rev-vdW-DF2//r2SCAN+rVV10 run on amorphous SiO2 surface with an OH density of 4.1 nm⁻², reaction Ru(acac)2(CO)2 → Ru(acac)2(CO)* + CO (Ru(acac)2(CO)2 = bis(acetylacetonato)dicarbonylruthenium) at a full inhibitor layer of bis(dimethylamino)dimethylsilane (bound by SiMe2(NMe2)2 + H* → SiC4H12N* + C2H7N; 2.1 per nm²), less one molecule per cell,, 1.45 nm² cell (remark: not checked against measurements; an unconfirmed saddle; one patch of a glass that a learned potential made; the reference layer relaxed to a lower form; the slab has a lower form) finished: TS energy relative to separated reactants = 1.61 eV, reaction barrier from the adsorbed state = 2.56 eV, inhibitor-induced shift in transition-state energy (inhibited minus uninhibited surface, each at its best site) = 0.69 eV
optB88-vdW//r2SCAN+rVV10 run on bare W(110) slab, reaction Hf(NMe2)4 → C8H23HfN4* + H* (by C-H scission; Hf(NMe2)4 = tetrakis(dimethylamido)hafnium) at a full inhibitor layer of hexafluoroacetylacetone (enol) (bound by Hhfac → C5HO2F6* + ½ H2; 2.0 per nm²), less one molecule per cell,, 1.48 nm² cell (remark: not checked against measurements) finished: TS energy relative to separated reactants = -0.76 eV, reaction barrier from the adsorbed state = 0.71 eV, inhibitor-induced shift in transition-state energy (inhibited minus uninhibited surface, each at its best site) = 2.17 eV, ΔEr for forming the adsorbed products from the non-interacting reactants = -2.43 eV
r2SCAN+rVV10 run on a-Si3N4 slab terminated by NH2 (4.3 nm⁻²) and NH (4.3 nm⁻²), reaction N-H* + HfCl4 → N-HfCl3* + HCl at a full inhibitor layer of acetylacetone (enol) (bound by Hacac + NH2* → C5H7O2* + NH3; 3.4 per nm²), less one molecule per cell,, 1.16 nm² cell (remark: not checked against measurements; from a constrained structure, not a true saddle; its edge-sharing tetrahedra may be unusually reactive; one patch of a glass that a learned potential made; the slab has a lower form) finished: TS energy relative to separated reactants = -0.27 eV, reaction barrier from the adsorbed state = 1.29 eV, inhibitor-induced shift in transition-state energy (inhibited minus uninhibited surface, each at its best site) = 1.02 eV
optB88-vdW//r2SCAN+rVV10 run on amorphous Al2O3 surface with an OH density of 7.2 nm⁻², reaction [C4H12NSi]* + Mo(MeCp)(CO)2(NO) → [C4H12NSi]Mo(MeCp)(CO)(NO)* + CO (Mo(MeCp)(CO)2(NO) = dicarbonyl(methylcyclopentadienyl)(nitrosyl)molybdenum) at a full inhibitor layer of bis(dimethylamino)dimethylsilane (bound by SiMe2(NMe2)2 + H* → SiC4H12N* + C2H7N; 1.8 per nm²), 1.11 nm² cell (remark: not checked against measurements; an unconfirmed saddle; one patch of a glass that a learned potential made; the slab has a lower form) finished: TS energy relative to separated reactants = 1.14 eV, reaction barrier from the adsorbed state = 1.97 eV
optB88-vdW//r2SCAN+rVV10 run on bare Ru(0001) slab, reaction Hf(NMe2)4 → C8H23HfN4* + H* (by C-H scission; Hf(NMe2)4 = tetrakis(dimethylamido)hafnium) at a full inhibitor layer of chlorotrimethylsilane (bound by SiMe3Cl → SiC3H8Cl* + ½ H2; 1.9 per nm²), 1.57 nm² cell (remark: not checked against measurements; an unconfirmed saddle; other bonds change too; the inhibitors move aside, over an unknown barrier) finished: TS energy relative to separated reactants = -1.47 eV, inhibitor-induced shift in transition-state energy (inhibited minus uninhibited surface, each at its best site) = 1.26 eV
optB88-vdW//r2SCAN+rVV10 run on pristine (100) surface of TiN, reaction [C2H3O2]* + Ru(tmm)(CO)3 → [C2H3O2]Ru(tmm)(CO)2* + CO (Ru(tmm)(CO)3 = tricarbonyl(trimethylenemethane)ruthenium) at a full inhibitor layer of acetic acid (bound by AcOH → C2H3O2* + ½ H2; 5.6 per nm²), 1.78 nm² cell (remark: not checked against measurements; from a constrained structure, not a true saddle) finished: TS energy relative to separated reactants = 3.56 eV, reaction barrier from the adsorbed state = 4.17 eV
rev-vdW-DF2//r2SCAN+rVV10 run on amorphous HfO2 surface with an OH density of 6.7 nm⁻², reaction [C5H9O2]* + HfCp(NMe2)3 → NMe2* + [C5H9O2]Hf(C5H5)(NMe2)2* (HfCp(NMe2)3 = (cyclopentadienyl)tris(dimethylamido)hafnium) at a full inhibitor layer of pivalic acid (bound by tBuCOOH + OH* → C5H9O2* + H2O; 3.3 per nm²), less one molecule per cell,, 1.19 nm² cell (remark: not checked against measurements; an unconfirmed saddle; one patch of a glass that a learned potential made) finished: TS energy relative to separated reactants = 1.12 eV, reaction barrier from the adsorbed state = 2.01 eV
rev-vdW-DF2//r2SCAN+rVV10 run on bare Cu(111) slab, reaction Ru(tmm)(CO)3 → Ru(tmm)(CO)2* + CO* (Ru(tmm)(CO)3 = tricarbonyl(trimethylenemethane)ruthenium) at a full inhibitor layer of benzotriazole (bound by benzotriazole → C6H4N3* + ½ H2; 4.7 per nm²), 1.48 nm² cell (remark: not checked against measurements; a surface atom is drawn up, over an unknown barrier; from a constrained structure, not a true saddle) finished: TS energy relative to separated reactants = 2.62 eV, reaction barrier from the adsorbed state = 2.99 eV, inhibitor-induced shift in transition-state energy (inhibited minus uninhibited surface, each at its best site) = 2.69 eV